Calculated properties

Compound & System & Theory & Remark & Quadrupole coupling C_Q of ¹⁷O [MHz] \\
\hline
amorphous InGaZnO4 of low density (5.24 g/cm³) & O atom (bonded to 3 Zn at 1.87 to 1.92 Å), defect-free, quenched sample 8 & LAK on r²SCAN geometries & such values missed their lab check; a learned potential made the glass & 2.97 \\